DFT results

| formula | space group | case | functional | integrated spin density summed over all C sites [electrons] | integrated spin density summed over all Ni sites [electrons] | integrated spin density summed over all Si sites [electrons] |
|---|---|---|---|---|---|---|
| 4H-SiC | P63mc | Ni on Si's site, 4H polytype, charge 0, spin 1, on the hexagonal site of Si, about Cs symmetry | HSE06 | 0.52 | 1.34 | 0.14 |